DFT results

1. Co3ZnB2 (space group P6/mmm): DFT (r2SCAN) mass density 7.52 g/cm3, decomposition energy (negative if stable) 204 meV/atom, cohesive energy per atom 4.68 eV/atom, density of states at the Fermi level 0.28 per eV per atom
2. C40 WAl2: DFT (r2SCAN) mass density 8.67 g/cm3, cohesive energy per atom 5.07 eV/atom, density of states at the Fermi level 0.726 per eV per atom
3. LaNb7O12 (space group P2_1/c): DFT (r2SCAN) mass density 6.53 g/cm3, decomposition energy (negative if stable) -7 meV/atom, cohesive energy per atom 6.95 eV/atom
4. Ag3TaTe4 (space group P-43m): r2SCAN+rVV10 mass density 6.55 g/cm3, decomposition energy (negative if stable) -5 meV/atom, cohesive energy per atom 3.67 eV/atom
5. SnB6 (space group P-3m1): DFT (r2SCAN) mass density 3.84 g/cm3, cohesive energy per atom 5.67 eV/atom, density of states at the Fermi level 0.071 per eV per atom
6. MgWN2 (space group P3_1): DFT (r2SCAN) mass density 9.78 g/cm3, decomposition energy (negative if stable) 213 meV/atom, cohesive energy per atom 5.68 eV/atom
7. Y3ThPa3Ge2Si11 (space group Pm): DFT (r2SCAN) mass density 6.94 g/cm3, cohesive energy per atom 5.42 eV/atom, density of states at the Fermi level 0.618 per eV per atom
8. CoAs2O6 (space group P-31m): r2SCAN+U mass density 5.66 g/cm3, decomposition energy (negative if stable) -58 meV/atom
9. CsTa14Nb4W16S4 (space group P4/mmm): DFT (r2SCAN) mass density 14.41 g/cm3, decomposition energy (negative if stable) 40 meV/atom, cohesive energy per atom 7.42 eV/atom, density of states at the Fermi level 0.59 per eV per atom
10. Bi2O2(C4O4) (space group C2/m): r2SCAN+rVV10 mass density 5.74 g/cm3, decomposition energy (negative if stable) 274 meV/atom, cohesive energy per atom 5.32 eV/atom
11. Ge2NF (space group I-42d): DFT (r2SCAN) mass density 5.62 g/cm3, decomposition energy (negative if stable) 734 meV/atom, cohesive energy per atom 3.51 eV/atom, density of states at the Fermi level 0.16 per eV per atom
12. Pt4Ga3Ge4 (space group R-3m): DFT (r2SCAN) mass density 11.14 g/cm3, cohesive energy per atom 4.67 eV/atom, density of states at the Fermi level 0.233 per eV per atom
13. TlDy15O23(O2) (space group P1): HSEsol mass density 8.60 g/cm3, decomposition energy (negative if stable) 24 meV/atom
14. Ba11Sb4Te5 (space group Cc): r2SCAN+rVV10 mass density 5.21 g/cm3, decomposition energy (negative if stable) 56 meV/atom, cohesive energy per atom 4.09 eV/atom
15. TlIn7P8 (space group Fmm2): r2SCAN+rVV10 mass density 5.08 g/cm3, decomposition energy (negative if stable) 28 meV/atom, cohesive energy per atom 3.36 eV/atom
16. Zr2Ga (space group P63/mmc): DFT (r2SCAN) mass density 6.99 g/cm3, decomposition energy (negative if stable) 40 meV/atom, cohesive energy per atom 5.22 eV/atom, density of states at the Fermi level 0.93 per eV per atom
17. TlLa2O2 (space group I4/mmm): DFT (r2SCAN) mass density 7.22 g/cm3, decomposition energy (negative if stable) -23 meV/atom, cohesive energy per atom 5.79 eV/atom
18. NiAs-type MgTe (space group P6_3/mmc): DFT (r2SCAN) mass density 4.79 g/cm3, cohesive energy per atom 2.99 eV/atom; vs measured: MgTe (phase not stated): cohesive energy 2.86 eV per atom (heats of formation); MgTe (wurtzite, P63mc): density 3.85 g/cm³
19. BeAl2SiO6 (space group Pnma): DFT (r2SCAN) mass density 3.88 g/cm3, decomposition energy (negative if stable) 80 meV/atom, cohesive energy per atom 6.36 eV/atom
20. RbSrAu3 (space group Cmcm): DFT (r2SCAN) mass density 8.70 g/cm3, decomposition energy (negative if stable) 50 meV/atom, cohesive energy per atom 3.11 eV/atom, density of states at the Fermi level 0.25 per eV per atom
21. 2Ha-TaSe2: vdW-DF-cx mass density 8.62 g/cm3, decomposition energy (negative if stable) 7 meV/atom, density of states at the Fermi level 0.93 per eV per atom; vs measured: density 8.66 g/cm³ (2H)
22. Na2HfO3 (space group C2/m): r2SCAN+rVV10 mass density 6.25 g/cm3, cohesive energy per atom 5.80 eV/atom
23. Ce2Os3Si (space group R-3m): DFT (r2SCAN) mass density 13.82 g/cm3, decomposition energy (negative if stable) 69 meV/atom, cohesive energy per atom 6.57 eV/atom, density of states at the Fermi level 1.43 per eV per atom
24. La3InN2 (space group P6_3/mmc): DFT (r2SCAN) mass density 6.63 g/cm3, decomposition energy (negative if stable) 85 meV/atom, cohesive energy per atom 5.13 eV/atom, density of states at the Fermi level 0.51 per eV per atom